Calculated properties

## monoclinic ZrO2 [P21/c], F on O's site next to Ti on Zr's site, charge -1, spin 1, on the O site with 3 Zr at a mean 2.09 Å, about C1 symmetry, nucleus: O with 3 Zr at 2.12 to 2.20 Å and 1 Ti at 2.24 Å, 2.24 Å from the atom with the most spin
r²SCAN on HSE06 geometries results
remark: in a test radical the isotropic part was over 25% off the all-electron value
a_iso(¹⁷O): 0.44 MHz
electron–nuclear dipolar coupling constant T for ¹⁷O (A∥ = A_iso + 2T): -0.93 MHz

## monoclinic HfO₂, F_O–Si_Hf complex, charge 0, spin 1/2, on the O site with 3 Hf at a mean 2.08 Å, about C1 symmetry, nucleus: O with 1 Si at 1.68 Å and 2 Hf at 2.10 to 2.18 Å, 1.68 Å from the atom with the most spin
PBEsol on HSE06 geometries results
a_iso(¹⁷O): -45.2 MHz
electron–nuclear dipolar coupling constant T for ¹⁷O (A∥ = A_iso + 2T): -7.54 MHz
e²qQ/h for ¹⁷O: -2.87 MHz
site spin magnetisation (Voronoi-cell integration): 0.050 electrons

## α-quartz SiO₂ [P3₂21, #154], C_O–Kᵢ complex, charge +1, spin 1, about C1 symmetry, nucleus: O with 2 Si at 1.61 to 1.62 Å, 2.71 Å from the atom with the most spin
HSE06 hybrid DFT results
a_iso(¹⁷O): -9.25 MHz
electron–nuclear dipolar coupling constant T for ¹⁷O (A∥ = A_iso + 2T): -3.16 MHz
e²qQ/h for ¹⁷O: -5.46 MHz
EFG asymmetry parameter η: 0.25
site spin magnetisation (Voronoi-cell integration): 0.043 electrons
l = 0 projected spin population in the atom's PAW sphere: 0.002 electrons

## anatase TiO₂, F_O–N_O complex, charge +1, spin 1/2, about Cs symmetry, nucleus: O with 3 Ti at 1.91 to 2.00 Å, 2.79 Å from the atom with the most spin, mean of 2 alike
PBEsol on HSE06 geometries results
remark: this charge is never the stable one
a_iso(¹⁷O): -7.78 MHz
electron–nuclear dipolar coupling constant T for ¹⁷O (A∥ = A_iso + 2T): -6.59 MHz
e²qQ/h for ¹⁷O: -0.69 MHz
site spin magnetisation (Voronoi-cell integration): 0.043 electrons

## MgO [Fm3̄m, #225], B_Mg–Ti_Mg complex, charge +2, spin 1/2, about C1 symmetry, nucleus: O with 1 Ti at 2.01 Å and 4 Mg at 2.02 to 2.11 Å, 2.01 Å from the atom with the most spin
DD-PBE0 on HSE06 geometries results
a_iso(¹⁷O): 2.07 MHz
electron–nuclear dipolar coupling constant T for ¹⁷O (A∥ = A_iso + 2T): -3.33 MHz
e²qQ/h for ¹⁷O: -1.01 MHz
site spin magnetisation (Voronoi-cell integration): 0.019 electrons

## bixbyite Y₂O₃, Ge_Y–Oᵢ complex, charge +2, spin 1/2, on the Y site with 6 O at a mean 2.28 Å, about C1 symmetry, nucleus: O with 1 O at 1.44 Å, 1 Ge at 1.92 Å and 2 Y at 2.54 to 2.68 Å, part of the defect, 2.58 Å from the atom with the most spin
PBEsol on HSE06 geometries results
a_iso(¹⁷O): -11.1 MHz
electron–nuclear dipolar coupling constant T for ¹⁷O (A∥ = A_iso + 2T): -22.6 MHz
e²qQ/h for ¹⁷O: -15.6 MHz
site spin magnetisation (Voronoi-cell integration): 0.128 electrons

## alpha-Al₂O₃, point defect Tc_Al, charge +3, spin 1/2, about C1 symmetry, nucleus: O with 3 Al at 1.91 to 2.12 Å and 1 Tc at 1.95 Å, 1.95 Å from the atom with the most spin
r²SCAN on HSE06 geometries results
remark: in a test radical the isotropic part was over 25% off the all-electron value
a_iso(¹⁷O): -1.56 MHz
electron–nuclear dipolar coupling constant T for ¹⁷O (A∥ = A_iso + 2T): -5.12 MHz

## ordered Hf₀.₅Zr₀.₅O₂ [Pc, #7], Mg_Hf–V_O complex, polar orthorhombic phase, Hf and Zr in alternate (001) planes, charge -1, spin 1/2, on the O site with 2 Hf and 1 Zr at a mean 2.11 Å, about C1 symmetry, nucleus: O with 2 Hf at 2.09 to 2.33 Å and 2 Zr at 2.16 to 2.23 Å, 2.23 Å from the atom with the most spin
r²SCAN on HSE06 geometries results
remark: in a test radical the isotropic part was over 25% off the all-electron value
a_iso(¹⁷O): -16.4 MHz
electron–nuclear dipolar coupling constant T for ¹⁷O (A∥ = A_iso + 2T): -4.57 MHz